compound & case & theory & remark & shortest distance from the molecule's C to the surface's Hf [Å] & net Bader charge of the adsorbed molecule [e] \\
\hline
amorphous HfO$_{2}$ surface bearing 6.7 OH groups per nm² & bis(2,4-dimethylpentadienyl)ruthenium adsorbed, lateral cell area: 1.19 nm² & r2SCAN+rVV10 & one patch of a glass that a learned potential made & 3.06 & 0.03 \\